DFT results

PBEsol on HSE06 geometries predicts that Os substituting for Al (OsAl) in AlN (charge -2, spin 3/2, about C3v symmetry, nucleus: Al with 4 N at 1.83 to 1.92 Å, 3.09 Å from the atom with the most spin, mean of 6 alike) (remark: the isotropic part lacks core polarization) has an isotropic ²⁷Al HFCC of -0.59 MHz and a ²⁷Al anisotropic hyperfine constant b (A∥ = a + 2b) of 0.68 MHz.